Computed values

compound & space group & functional & result \\
\hline
monoclinic SrSc$_4$Si$_5$O$_{17}$ & P2$_1$/m & r2SCAN & average Bader charge of Sr 1.69 e; average Bader charge of Sc 2.17 e; average Bader charge of Si 3.33 e; average Bader charge of O -1.59 e \\
Ti6TaZn5 & Immm & r2SCAN & average Bader charge of Ti 1.08 e; average Bader charge of Ta -1.07 e; average Bader charge of Zn -1.09 e \\
La2ScIr3Ge4 & P-4m2 & r2SCAN & average Bader charge of La 1.59 e; average Bader charge of Sc 1.52 e; average Bader charge of Ir -1.32 e; average Bader charge of Ge -0.19 e \\
tetragonal Na$_5$I$_4$Cl & I4/mmm & r2SCAN+rVV10 & average Bader charge of Na 0.87 e; average Bader charge of I -0.86 e; average Bader charge of Cl -0.91 e \\
C2H9FeNO7P2 & P-1 & r2SCAN+U+rVV10 & average Bader charge of N -1.23 e; average Bader charge of H 0.39 e; average Bader charge of Fe 1.55 e; average Bader charge of C -0.37 e; average Bader charge of P 3.64 e; average Bader charge of O -1.48 e \\
triclinic C$_{14}$H$_{20}$O$_3$ & P$\bar{1}$ & r2SCAN+rVV10 & average Bader charge of C 0.21 e; average Bader charge of H 0.03 e; average Bader charge of O -1.14 e \\
tetragonal lanthanum scandium nickel germanide La$_2$ScNi$_3$Ge$_4$ & P$\bar{4}$m2 & r2SCAN & average Bader charge of La 1.52 e; average Bader charge of Sc 1.51 e; average Bader charge of Ni -0.51 e; average Bader charge of Ge -0.75 e \\
tetragonal intermetallic Pd$_{15}$CuIn$_4$ & P4/mmm & r2SCAN & average Bader charge of Pd -0.25 e; average Bader charge of Cu 0.31 e; average Bader charge of In 0.85 e \\